Simulation summary

Within r2SCAN meta-GGA, LaRuSi in P4/nmm is found to have an average vacancy-set energy of 2.27 eV. Within r2SCAN meta-GGA, Ba4CuZn3Si19 in R3c is found to have an average vacancy-set energy of 1.89 eV. Mn5Ge3 in P6_3/mcm was studied in r2SCAN meta-GGA, where its average vacancy-set energy equals 1.05 eV. Within r2SCAN meta-GGA, V3Mn4Co in Im-3m is found to have an average vacancy-set energy of 2.74 eV. Within r2SCAN meta-GGA, Sc2HfGe3 in Cmcm is found to have an average vacancy-set energy of 1.83 eV. Within r2SCAN meta-GGA, Ta3WCo8BeGa3 in Pm-3m is found to have an average vacancy-set energy of 1.68 eV. ZrSi in I4_1/amd was studied in r2SCAN meta-GGA, where its average vacancy-set energy equals 2.26 eV. ScMgZrNb2Al5 in R-3m was studied in r2SCAN meta-GGA, where its average vacancy-set energy equals 1.88 eV. Within r2SCAN meta-GGA, YPtAl in Pnma is found to have an average vacancy-set energy of 1.82 eV. Ba4PdPt3Si4 in P-6m2 was studied in r2SCAN meta-GGA, where its average vacancy-set energy equals 1.18 eV. NbNiSi in Pnma was studied in r2SCAN meta-GGA, where its average vacancy-set energy equals 2.11 eV. Within r2SCAN meta-GGA, LaNi2Al3 in P6/mmm is found to have an average vacancy-set energy of 1.79 eV. SrCu2Si in Cmcm was studied in r2SCAN meta-GGA, where its average vacancy-set energy equals 1.11 eV. Zr2Mn3Ge in R-3m was studied in r2SCAN meta-GGA, where its average vacancy-set energy equals 2.25 eV. MoIr2 in P21/m was studied in r2SCAN meta-GGA, where its average vacancy-set energy equals 2.51 eV. ScCoSi in P-62m was studied in r2SCAN meta-GGA, where its average vacancy-set energy equals 2.08 eV. Within r2SCAN meta-GGA, ScNbGe in P4/nmm is found to have an average vacancy-set energy of 2.42 eV. Within r2SCAN meta-GGA, HfPd3 in I4/mmm is found to have an average vacancy-set energy of 1.71 eV. MnCo2Al4 in R-3m was studied in r2SCAN meta-GGA, where its average vacancy-set energy equals 1.67 eV. Within r2SCAN meta-GGA, ScTi6Ru7 in R-3 is found to have an average vacancy-set energy of 2.93 eV. Nb2Ni3Si in P6_3/mmc was studied in r2SCAN meta-GGA, where its average vacancy-set energy equals 2.26 eV. Co2TiSi in Fm-3m was studied in r2SCAN meta-GGA, where its average vacancy-set energy equals 1.39 eV. SrZnSi in P63/mmc was studied in DFT-LDA, where its average vacancy-set energy equals 1.92 eV. Within r2SCAN meta-GGA, ordered Hf0.4Zr0.6Ge in I4/mmm is found to have an average vacancy-set energy of 2.81 eV.